DFT results

With r2SCAN meta-GGA, we obtain for CaMgGe2N4 (I-4) a density-of-states mass of the electrons of 0.26 mₑ, an electron mass in the lightest direction of 0.26 mₑ, an electron mass in the heaviest direction of 0.27 mₑ, an electrons' distance to the next band at their edge of 1.63 eV, a density-of-states mass of the holes of 2.40 mₑ and a hole mass in the lightest direction of 0.75 mₑ.

With r2SCAN+D4, we obtain for HfAsI (Pmmn) a density-of-states mass of the electrons of 1.74 mₑ, an electrons' least distance to the next band, among the states near their edge of 0.00 eV, an electron mass in the lightest direction of 0.47 mₑ, an electron mass in the heaviest direction of 4.35 mₑ, an electrons' distance to the next band at their edge of 0.04 eV and a density-of-states mass of the holes of 0.33 mₑ.

With r2SCAN+D4, we obtain for CuScS2 (P3m1) a density-of-states mass of the electrons of 2.17 mₑ, an electrons' least distance to the next band, among the states near their edge of 1.52 eV, an electron mass in the lightest direction of 0.79 mₑ, an electron mass in the heaviest direction of 0.95 mₑ, an electrons' distance to the next band at their edge of 1.72 eV and a density-of-states mass of the holes of 1.27 mₑ.

Calculations on ZnTiN2 (Pmc21) with r2SCAN meta-GGA yield a density-of-states mass of the electrons of 3.18 mₑ, an electron mass in the lightest direction of 0.80 mₑ, an electron mass in the heaviest direction of 2.46 mₑ, an electrons' distance to the next band at their edge of 0.07 eV, a density-of-states mass of the holes of 3.97 mₑ and a hole mass in the lightest direction of 0.81 mₑ.

With r2SCAN meta-GGA, we obtain for Pb2TiSnO6 (I4mm) a density-of-states mass of the electrons of 0.68 mₑ, an electron mass in the lightest direction of 0.65 mₑ, an electron mass in the heaviest direction of 0.96 mₑ, an electrons' distance to the next band at their edge of 0.22 eV, a density-of-states mass of the holes of 1.32 mₑ and a hole mass in the lightest direction of 0.58 mₑ.

Calculations on Tl2PbSe2 (R-3m) with r2SCAN+rVV10 yield a density-of-states mass of the electrons of 1.32 mₑ, an electron mass in the lightest direction of 0.13 mₑ, an electron mass in the heaviest direction of 0.29 mₑ, an electrons' distance to the next band at their edge of 1.76 eV, a density-of-states mass of the holes of 0.13 mₑ and a hole mass in the lightest direction of 0.14 mₑ.

Calculations on PbV2O6 (lead metavanadate) (P-3) with r2SCAN meta-GGA yield a density-of-states mass of the electrons of 3.94 mₑ, an electron mass in the lightest direction of 1.21 mₑ, an electron mass in the heaviest direction of 2.67 mₑ, an electrons' distance to the next band at their edge of 0.46 eV, a density-of-states mass of the holes of 1.32 mₑ and a hole mass in the lightest direction of 1.23 mₑ.

With r2SCAN meta-GGA, we obtain for petedunnite (CaZnSi2O6) (C2/c) a density-of-states mass of the electrons of 0.42 mₑ, an electron mass in the lightest direction of 0.41 mₑ, an electron mass in the heaviest direction of 0.44 mₑ, an electrons' distance to the next band at their edge of 2.34 eV, a density-of-states mass of the holes of 5.53 mₑ and a hole mass in the lightest direction of 2.87 mₑ.

With r2SCAN meta-GGA, we obtain for hexagonal germanium dioxide a density-of-states mass of the electrons of 0.42 mₑ, an electron mass in the lightest direction of 0.40 mₑ, an electron mass in the heaviest direction of 0.44 mₑ, an electrons' distance to the next band at their edge of 4.29 eV, a density-of-states mass of the holes of 24.05 mₑ and a hole mass in the lightest direction of 4.44 mₑ.

Calculations on KPb2Se2Br (I4/mmm) with r2SCAN meta-GGA yield a density-of-states mass of the electrons of 0.97 mₑ, an electron mass in the lightest direction of 0.16 mₑ, an electron mass in the heaviest direction of 2.81 mₑ, an electrons' distance to the next band at their edge of 0.44 eV, a density-of-states mass of the holes of 0.93 mₑ and a hole mass in the lightest direction of 0.16 mₑ.

Calculations on GeCl2 (germanium dichloride) (Pbcn) with r2SCAN meta-GGA yield a density-of-states mass of the electrons of 0.56 mₑ, an electron mass in the lightest direction of 0.47 mₑ, an electron mass in the heaviest direction of 0.78 mₑ, an electrons' distance to the next band at their edge of 0.42 eV, a density-of-states mass of the holes of 0.88 mₑ and a hole mass in the lightest direction of 0.68 mₑ.

Calculations on KZn4P3 (R-3m) with r2SCAN meta-GGA yield a density-of-states mass of the electrons of 2.418 mₑ, an electron mass in the lightest direction of 0.247 mₑ, an electron mass in the heaviest direction of 2.301 mₑ, an electrons' distance to the next band at their edge of 0.83 eV, a density-of-states mass of the holes of 1.104 mₑ and a hole mass in the lightest direction of 0.361 mₑ.

With r2SCAN+rVV10, we obtain for Tl2IBr (Amm2) a density-of-states mass of the electrons of 0.51 mₑ, an electron mass in the lightest direction of 0.30 mₑ, an electron mass in the heaviest direction of 0.34 mₑ, an electrons' distance to the next band at their edge of 0.79 eV, a density-of-states mass of the holes of 0.86 mₑ and a hole mass in the lightest direction of 0.31 mₑ.

Calculations on KCuMnS2 (I-4m2) with r2SCAN meta-GGA yield a density-of-states mass of the electrons of 0.96 mₑ, an electron mass in the lightest direction of 0.73 mₑ, an electron mass in the heaviest direction of 1.72 mₑ, an electrons' distance to the next band at their edge of 0.24 eV, a density-of-states mass of the holes of 3.14 mₑ and a hole mass in the lightest direction of 0.94 mₑ.

With r2SCAN+rVV10, we obtain for Sc2CI2 (P-3m1) a density-of-states mass of the electrons of 2.40 mₑ, an electron mass in the lightest direction of 0.42 mₑ, an electron mass in the heaviest direction of 5.40 mₑ, an electrons' distance to the next band at their edge of 2.92 eV, a density-of-states mass of the holes of 1.05 mₑ and a hole mass in the lightest direction of 0.35 mₑ.

With r2SCAN meta-GGA, we obtain for SrSnN2 (R-3m) a density-of-states mass of the electrons of 0.17 mₑ, an electron mass in the lightest direction of 0.17 mₑ, an electron mass in the heaviest direction of 0.18 mₑ, an electrons' distance to the next band at their edge of 2.57 eV, a density-of-states mass of the holes of 1.47 mₑ and a hole mass in the lightest direction of 0.37 mₑ.

Calculations on cesium bismuth bromide perovskite with r2SCAN+rVV10 yield a density-of-states mass of the electrons of 0.43 mₑ, an electron mass in the lightest direction of 0.34 mₑ, an electron mass in the heaviest direction of 0.73 mₑ, an electrons' distance to the next band at their edge of 0.79 eV, a density-of-states mass of the holes of 3.30 mₑ and a hole mass in the lightest direction of 0.64 mₑ.

With r2SCAN+D4, we obtain for Ge2Cl (P-3m1) a density-of-states mass of the electrons of 0.43 mₑ, an electrons' least distance to the next band, among the states near their edge of 0.21 eV, an electron mass in the lightest direction of 0.08 mₑ, an electrons' distance to the next band at their edge of 0.21 eV, a density-of-states mass of the holes of 1.25 mₑ and a holes' least distance to the next band, among the states near their edge of 0.00 eV.

Calculations on LiOH (lithium hydroxide) (P4/nmm) with r2SCAN+D4 yield a density-of-states mass of the electrons of 0.68 mₑ, an electrons' least distance to the next band, among the states near their edge of 2.23 eV, an electron mass in the lightest direction of 0.68 mₑ, an electron mass in the heaviest direction of 0.72 mₑ, an electrons' distance to the next band at their edge of 2.25 eV and a density-of-states mass of the holes of 5.25 mₑ.

With r2SCAN meta-GGA, we obtain for ZnGa2SiN4 (Pmn21) a density-of-states mass of the electrons of 0.26 mₑ, an electron mass in the lightest direction of 0.25 mₑ, an electron mass in the heaviest direction of 0.28 mₑ, an electrons' distance to the next band at their edge of 2.36 eV, a density-of-states mass of the holes of 1.65 mₑ and a hole mass in the lightest direction of 1.18 mₑ.

With r2SCAN meta-GGA, we obtain for CsSbI4 (Cmcm) a density-of-states mass of the electrons of 0.907 mₑ, an electron mass in the lightest direction of 0.048 mₑ, an electron mass in the heaviest direction of 29.096 mₑ, an electrons' distance to the next band at their edge of 0.31 eV, a density-of-states mass of the holes of 1.546 mₑ and a hole mass in the lightest direction of 0.11 mₑ.

Calculations on RbHgAuSe2 (Pccm) with r2SCAN+rVV10 yield a density-of-states mass of the electrons of 0.44 mₑ, an electron mass in the lightest direction of 0.41 mₑ, an electron mass in the heaviest direction of 0.55 mₑ, an electrons' distance to the next band at their edge of 0.52 eV, a density-of-states mass of the holes of 1.84 mₑ and a hole mass in the lightest direction of 0.83 mₑ.

Calculations on rhombohedral tungsten disulfide with r2SCAN+D4 yield a density-of-states mass of the electrons of 2.24 mₑ, an electrons' least distance to the next band, among the states near their edge of 0.85 eV, an electron mass in the lightest direction of 0.56 mₑ, an electron mass in the heaviest direction of 0.64 mₑ, an electrons' distance to the next band at their edge of 1.12 eV and a density-of-states mass of the holes of 0.68 mₑ.

Calculations on Lu3GaO6 (Cmc2_1) with r2SCAN meta-GGA yield a density-of-states mass of the electrons of 0.41 mₑ, an electron mass in the lightest direction of 0.39 mₑ, an electron mass in the heaviest direction of 0.44 mₑ, an electrons' distance to the next band at their edge of 1.38 eV, a density-of-states mass of the holes of 6.43 mₑ and a hole mass in the lightest direction of 0.98 mₑ.